DFT results

r2SCAN ΔSCF on r2SCAN+rVV10 geometries predicts that a surface Ge atom (bonded to H and 2 Ge, and to O of the adsorbate; 1.5 Å below the adsorbate-free surface's top heavy atom) beside reacted N2O (split into N2 (with no bond to the surface) and O (on Ge)) on germanium (100) surface (2×1) whose dimers each carry one hydrogen atom and one OH group, with all the groups on the same side of the row (coverage 0.78 per nm²) (remark: a 3p hole stands in for the 3d one; other products may be lower) has a core-level Ge 3d5/2 binding energy (from the vacuum level of the adsorbate-free surface, calibrated to one measured line) of 34.53 eV, a core-level Ge 3d5/2 binding-energy shift (relative to the substrate's own line) of 0.69 eV, an initial-state part of the Ge 3d5/2 shift (relative to the substrate's own line) of 0.22 eV and a final-state (screening) part of the Ge 3d5/2 shift (relative to the substrate's own line) of 0.47 eV.